Computed values

| compound | symmetry | system | theory | remark | result |
|---|---|---|---|---|---|
| the aqueous cleavage of the Ga-N bond of Ga(OH)2(H2O)-NHGa(OH)2(H2O) (a cluster model of GaN) by H2PO4⁻ | - | 3 further explicit waters, etchant at 1 mol/L, a path on which the metal first binds the new group | LC-ωPBE-D3(BJ)/SMD//B3LYP-D4 | this method missed its lab check; includes the metal's uptake of water; the metal may hold too few waters; forms with a further bridge, which can be much lower, were left out | relative Gibbs energy of TS1 (Ga-O formation, 25 °C, separated reactants taken as zero) -2.2 kJ mol⁻¹ |
| zinc-blende GaAs | F4̄3m | Sn_As, charge 0, spin 1/2, about C1 symmetry, nucleus: As with 4 Ga at 2.45 to 2.47 Å, 4.05 Å from the atom with the most spin | DD-PBE0 on HSE06 geometries | probably depends on the cell's size; sensitive to the k-mesh; the isotropic part lacks core polarization | ⁷⁵As isotropic hyperfine coupling constant a_iso 10.5 MHz; ⁷⁵As anisotropic hyperfine constant b (A∥ = a + 2b) 19.3 MHz |
| amorphous In-Ga-Zn oxide (In:Ga:Zn = 2:1:3) | - | O atom (bonded to 2 In, 1 Ga and 1 Zn at 1.98 to 2.22 Å), defect-free, quenched sample 3 | HSE06 on r²SCAN geometries | such values missed their lab check; a learned potential made the glass | oxygen-17 quadrupolar coupling C_Q 4.11 MHz |
| MgO | Fm-3m | Ga on Mg's site next to Sc on Mg's site, charge -1, spin 1/2, about C2v symmetry, nucleus: Mg with 6 O at 2.09 to 2.16 Å, 2.88 Å from the atom with the most spin, mean of 4 alike | HSE06 | the isotropic part lacks core polarization | ²⁵Mg HFC principal component Aii (smallest in magnitude) -0.75 MHz; intermediate-magnitude principal value of the ²⁵Mg hyperfine tensor -0.84 MHz; ²⁵Mg HFC principal component Aii (largest in magnitude) -2.10 MHz |
| dimer-reconstructed Ge(100)-(2×1) surface with each dimer atom capped by one F | - | etch step (*Ge)GeF3 + Br(g) → *Ge• + GeBrF3(g) (Br• breaking the last Ge-Ge back bond; once the site has reacted with 2 F2), 1.28 nm² supercell | HSE06-D3(BJ)//r²SCAN+rVV10 | not checked against measurements; other bonds change too; without the halogen atom's spin-orbit coupling | reaction energy from the separated reactants to the separated products -1.09 eV; final-state energy before desorption, relative to the separated reactants -1.73 eV |
| indium gallium oxide (amorphous, 3 In per 1 Ga) | - | O atom (bonded to 2 In and 2 Ga; 3.18 Å from the defect) at interstitial H (charge -1; as a hydroxyl; nearest metals Ga at 2.4 Å, In at 2.4 Å, In at 2.5 Å, In at 2.7 Å and In at 3.5 Å) | r2SCAN | such values missed their lab check; a learned potential made the glass; metals trap two of the electrons, and in HSE06 such forms are almost never as stable as charge +1; includes a lasting rearrangement of the glass | oxygen-17 quadrupolar coupling C_Q 2.77 MHz; ηQ 0.84 |
| coherent epitaxial Si₀.₅Ge₀.₅ film on Si(001) | - | Ge atom (bonded to 3 Si at 2.41 to 2.46 Å; 3.5 Å from the defect's centre; 0.5 Å into the Si0.5Ge0.5 from the interface) at a Si vacancy (charge -2; 2.0 Å into the Si from the interface) in a stack | r²SCAN ΔSCF on HSE06 geometries | atoms' shifts narrowly missed their lab check; one small model of the interface | shift in the germanium 2p core-electron binding energy from its mean inside the pristine Si₀.₅Ge₀.₅ -1.04 eV |
| gallium zinc oxide (amorphous, 2 Ga per 1 Zn) | - | O atom (bonded to 2 Ga and 1 Zn; 2.95 Å from the defect) at an O vacancy (charge 0; the missing O was bonded to 3 Ga; nearest metals Ga at 1.6 Å, Ga at 1.7 Å, Zn at 3.4 Å, Zn at 3.4 Å and Ga at 3.5 Å) | r2SCAN | such values missed their lab check; a learned potential made the glass; includes a lasting rearrangement of the glass | oxygen-17 quadrupolar coupling C_Q 5.46 MHz; ηQ 0.85 |
| a free-standing (112) film of 8 cation layers cut from tetragonal (P42/nmc) HfO2 | - | indexed on a 3.6 × 3.6 × 5.2 Å cell, with 3 H2O taken up on each face per 36 Å² cell | r²SCAN+rVV10 | this method missed its lab check; the bare film is only metastable; it may have no barrier to the lower form; only metastable | [E(slab + n H₂O) − E(bare slab) − n E(H₂O)]/n -1.679 eV |
| the reaction Ru(CH2CHCHCH2)(CO)3* → Ru(CO)3* + CH2CHCHCH2* on Ru(0001) precovered with 7.5 NH per nm² | - | 1.59 nm² cell | harmonic transition-state theory on r²SCAN+rVV10//rev-vdW-DF2 | the same calculation in rev-vdW-DF2 missed its lab check on clean surfaces' barriers; the layer has a lower arrangement that the search missed; no saddle, and the path may rise further; may be too fast, as any rise to the separated fragments isn't counted | base-10 logarithm of the reaction probability per incident gas molecule at 300 °C, if not blocked by the layer 0.0 |
| Hf1 O4 Zr1 | Pc | Sr_Hf-C_O complex, polar orthorhombic phase, Hf and Zr in alternate (001) planes, charge -1, spin 1/2, on the O site with 2 Hf and 1 Zr at a mean 2.11 Å, about C1 symmetry, nucleus: Sr with 7 O at 2.36 to 3.06 Å and 1 C at 2.61 Å, part of the defect, 2.61 Å from the atom with the most spin | r²SCAN on HSE06 geometries | the isotropic part lacks core polarization | a_iso(⁸⁷Sr) 4.90 MHz; ⁸⁷Sr anisotropic hyperfine coupling b (A∥ = a + 2b) -0.78 MHz |
| amorphous InGaZnO₄ surface carrying 6.9 × 10¹⁴ OH/cm² | - | band of the Ga-O stretch of O bonded to Ga and Zn (mixed with the motion of the slab's own bonds; Zn-O stretch of O bonded to Ga and Zn; one mode per cell) at the reacting site after the step O-H* + O-ZnEt* → (O)2Zn* + C2H6 (earlier: ZnEt2 binds at O-H and loses Et as C2H6), 1.2 nm² surface cell | rev-vdW-DF2 | one small patch, and a learned potential made the glass; the product may have lower forms | average length of the bonds undergoing the stretching vibration 1.837 Å |
| amorphous In-Ga oxide (In:Ga = 1:2) | - | O atom (bonded to 3 Ga; 2.89 Å from the defect) at an O vacancy holding one H (charge -1; as H on metal; the missing O was bonded to 2 In and 2 Ga; nearest metals In at 1.8 Å, Ga at 2.0 Å, In at 2.1 Å, Ga at 2.5 Å and Ga at 3.7 Å) | r2SCAN | not checked against measurements; a learned potential made the glass; metals trap two of the electrons, and in HSE06 such forms are almost never as stable as charge +1; without the cell's charged background, about 0.2 eV higher per unit of positive charge; with the core hole its sign may differ | initial-state contribution to the O 1s binding energy shift from the average over O atoms in the defect-free film 0.14 eV; initial-state oxygen 1s core-electron binding energy minus that of the same atom without the defect -0.07 eV |
| non-crystalline SiO₂ bearing 4.1 surface OH groups per nm² | - | reaction O-H* + O-Al(OH)2* → (O)2Al(OH)* + H2O (condensation; following O-H* + AlMe3 → O-AlMe2* + CH4 and then O-AlMe2* + H2O → O-AlMe(OH)* + CH4 and then O-AlMe(OH)* + H2O → O-Al(OH)2* + CH4; the grafted Al is bonded to one O and one OH of the surface), cell area 1.45 nm² | r²SCAN+rVV10 | one patch of a glass that a learned potential made | highest occupied level of the slab relative to the vacuum level after the reaction and removal of any gaseous product -7.86 eV; energy of the slab's lowest unoccupied state relative to the vacuum level after reaction and removal of any gas-phase product -2.04 eV; net change over the step in the simulation cell's out-of-plane dipole (positive outwards, initial surface to final surface, any gas-phase product removed) 0.25 e Å |
| Si(100)-(2×1), with one NH2 and one H on each dimer, and every NH2 on the same side of the row | - | band of the symmetric C-H stretch of CH3 bonded to C (3 modes per cell) at the reacting site after the step N-H* + Hf(NEtMe)4 → N-Hf(NEtMe)3* + HNEtMe, 1.2 nm² cell | rev-vdW-DF2 | the product may have lower forms | intensity-weighted centroid of the harmonic frequencies 2923 1/cm |
| amorphous In-Ga-Zn-O (In:Ga:Zn = 2:1:1) | - | O atom (bonded to 1 In, 2 Ga and 1 Zn; 3.82 Å from the defect) at an O vacancy holding one H (charge -1; as H on metal; the missing O was bonded to 1 In and 2 Ga; nearest metals Ga at 1.9 Å, Ga at 2.0 Å, In at 2.3 Å, In at 3.0 Å and Zn at 3.5 Å) | HSE06 on r²SCAN geometries | such values missed their lab check; a learned potential made the glass; it may ionize in a larger cell; metals trap two of the electrons, and in HSE06 such forms are almost never as stable as charge +1 | oxygen-17 quadrupolar coupling C_Q -2.68 MHz |